DFT (r2SCAN) gives ErCu3S3 [R-3] a volume of 17.2 Å³ per atom.
r2SCAN+U gives CaMo2O4 [No. 227] a computed Kane energy of the transition across the least direct gap of 0.00 eV, a computed height of the onset of absorption above the band gap of 0.64 eV, a birefringence at 589 nm of 0.002 and a refractive index at 589 nm of 2.17.
Boltzmann equation in r2SCAN predicts that potassium sulphite [No. 164] has a mean width of the phonons, as a share of their frequency, at 300 K by the Boltzmann equation in r2SCAN of 51.69 %.
hybrid DFT (HSE06) predicts that gallium vanadate [No. 63] has a computed least direct gap of 4.84 eV.
r2SCAN+rVV10 gives Ba8Pt3P [R-3m] a magnetic moment of 0.00 μB per atom.
HSE06+D3 gives Al2BiAs [No. 122] a computed least direct gap of 1.49 eV, a computed band gap with spin-orbit coupling of 1.14 eV, a density of 5.42 g/cm³ and an energy above competing phases of 64 meV/atom.
hybrid DFT (HSE06) gives Ca4MnS5 [No. 82] a computed least direct gap of 3.91 eV.
DFT (r2SCAN) predicts that the (11-24) surface of GdZrB4 [P6/mmm] has a work function of 3.31 eV.
DFT (r2SCAN) gives La5AsS4 [No. 139] a shear modulus of 43 GPa and a Young's modulus of 110 GPa.
DFT (r2SCAN) predicts that ordered ZnTe0.5S0.5 [No. 122] (temperature: 300) has a lattice thermal conductivity along c at 300 K by the Boltzmann equation in r2SCAN of 14.49 W/(m K).
DFT-PBEsol gives Sc5As4Te [P63/mmc] a formation energy of -1.42 eV per atom.
hybrid DFT (HSE06) gives ordered Mg0.25Cd0.75S [No. 31] a formation energy of -0.98 eV per atom.
DFT (r2SCAN) predicts that La2Zn5Sn [No. 63] has a width of the hyperbolic range of photon energy of 0.00 eV, a chroma C* of 1, a lightness L* of 79, a redness a* of -1, a yellowness b* of 0.0 and a least plasma energy over polarisations of 1.97 eV.
DFT (r2SCAN) predicts that Mg2Au [No. 123] has a magnetic moment of 0.00 μB per atom.
r2SCAN+rVV10 predicts that rubidium ozonide [No. 4] (remark: the magnetic order is undecided) has a largest atomic moment of 0.29 μB, a magnetisation of 0.00 T and a lead of parallel spins over the best other order of -1 meV per magnetic atom.
r2SCAN+rVV10 gives Sc2Mg3 [No. 139] a magnetic moment of 0.00 μB per atom.
G0W0 with spin-orbit coupling predicts that PbZrO4 [P-421m] has a computed band gap of 2.56 eV.
DFT (r2SCAN) gives trimanganese carbide [No. 62] a formation energy of 0.02 eV per atom. In the lab, it shows a formation enthalpy of -15 kJ/mol, or -0.0389 eV/atom (298 K).
r2SCAN+U gives ZnMnO3 [No. 148] a largest atomic moment of 2.65 μB, a magnetisation of 0.72 T and a lead of parallel spins over the best other order of 5 meV per magnetic atom.
DFT (r2SCAN) gives ScNi4P2 [P42/mnm] a phonon-limited resistivity at 300 K along the best direction of 32.91 μΩ cm.
Boltzmann equation in r2SCAN, with Ca's mass set to 112.4 predicts that CaCd4O5 [I4/m] (temperature: 300, mass of: Ca, mass: 112.4) has a mean lattice thermal conductivity at 300 K by the Boltzmann equation in r2SCAN, with one element's mass changed of 9.75 W/(m K), a lattice thermal conductivity in its best direction at 300 K by the Boltzmann equation in r2SCAN, with one element's mass changed of 9.96 W/(m K), a lattice thermal conductivity in its worst direction at 300 K by the Boltzmann equation in r2SCAN, with one element's mass changed of 9.33 W/(m K), a ratio of the best direction's lattice thermal conductivity to the worst's at 300 K by the Boltzmann equation in r2SCAN, with one element's mass changed of 1.07, a mean lattice thermal conductivity with one isotope of each element at 300 K by the Boltzmann equation in r2SCAN, with one element's mass changed of 9.88 W/(m K) and a mean width of the phonons, as a share of their frequency, at 300 K by the Boltzmann equation in r2SCAN, with one element's mass changed of 4.78 %.
DFT (r2SCAN) gives YBiO3 [No. 161] a lattice thermal conductivity along a at 300 K by the Boltzmann equation in r2SCAN of 3.30 W/(m K), a lattice thermal conductivity along b at 300 K by the Boltzmann equation in r2SCAN of 3.30 W/(m K), a lattice thermal conductivity along c at 300 K by the Boltzmann equation in r2SCAN of 3.42 W/(m K), a free path beyond which half of the heat is carried at 300 K by the Boltzmann equation in r2SCAN of 33.8 nm, a mean lattice thermal conductivity with one isotope of each element at 300 K by the Boltzmann equation in r2SCAN of 3.34 W/(m K) and a share of the heat-carrying phonons' scattering that is by four-phonon collisions at 300 K by the Boltzmann equation in r2SCAN of 13.9 %.
r2SCAN+U gives the (11-20) surface of Sr2CrNbO6 [P63/mmc] an ionization energy of 5.43 eV.
DFT (r2SCAN) predicts that TbCu2Al3 [No. 191] (remark: 4f levels left out) has a computed band gap of 0.00 eV.
DFT (r2SCAN) gives SrAgGe2 [No. 63] a volume of 23.0 Å³ per atom.
DFT (r2SCAN) predicts that a PbFCl-type zirconium oxysulfide(001) slab has a surface energy of 0.47 J/m².
DFT (r2SCAN) predicts that RbF3 [P212121] has a formation energy of -1.56 eV per atom.
r2SCAN+rVV10 with the gap of HSE06, with independent particles predicts that Ba2Mn2P2O [No. 194] has a film's extinction coefficient k at 365 nm of 1.53 and a film's refractive index n at 365 nm of 3.10.
r2SCAN+rVV10 gives Sc3Bi2Te [No. 12] a computed band gap of 0.00 eV.
DFT (r2SCAN) predicts that a TlLaF4(001) slab [No. 123] has a surface energy of 0.15 J/m².
r2SCAN, at 300 K with vibrations gives NaScHfO4 [No. 26] a volume at 300 K with vibrations by r2SCAN of 12.21 Å³ per atom.
optB86b-vdW gives LiSb4Te7 [P-3m1] a formation energy of -0.21 eV per atom.